First-principles data

Within r²SCAN+rVV10, Sn16ICl8F55 [Pm, #6] is found to have a shear modulus G of 22 GPa and a Young's modulus (Y) of 53 GPa.
Cs2ZnMnF6 [Fm-3m, #225] was studied in r2SCAN meta-GGA, where its shear modulus G equals 36 GPa and its Young's modulus (Y) equals 92 GPa.
Within r2SCAN meta-GGA, Gd2CoGa8 [P4/mmm, #123] is found to have a shear modulus G of 55.9 GPa and a Young's modulus (Y) of 137 GPa.
Within DFT (PBE), RhBe4Ga [F-43m, #216] is found to have a shear modulus G of 119 GPa and a Young's modulus (Y) of 287 GPa.
YAP (yttrium monoaluminate) was studied in r2SCAN meta-GGA, where its shear modulus G equals 125.4 GPa and its Young's modulus (Y) equals 314 GPa.
Within r²SCAN+rVV10, K7Si3C32F21 [P1, #1] is found to have a shear modulus G of 40 GPa and a Young's modulus (Y) of 100 GPa.
Within r2SCAN meta-GGA, Y3V2N6 [I4/mmm] is found to have a shear modulus G of 100.5 GPa and a Young's modulus (Y) of 257 GPa.
Within r²SCAN+rVV10, Ag2CdSnS4 [Pc] is found to have a shear modulus G of 13 GPa and a Young's modulus (Y) of 35 GPa.
Pb2(SeO4)F2 [C2/c, #15] was studied in r²SCAN+rVV10, where its shear modulus G equals 19 GPa and its Young's modulus (Y) equals 53 GPa.
Sn3Ir2S3 [R-3, #148] was studied in r²SCAN+rVV10, where its shear modulus G equals 61 GPa and its Young's modulus (Y) equals 155 GPa.
MnRhIr2O5F3 [Pmn21] was studied in r²SCAN+U, where its shear modulus G equals 68 GPa and its Young's modulus (Y) equals 180 GPa.
Within r²SCAN+rVV10, CsBiTe4 [P4/nbm, #125] is found to have a shear modulus G of 10 GPa and a Young's modulus (Y) of 27 GPa.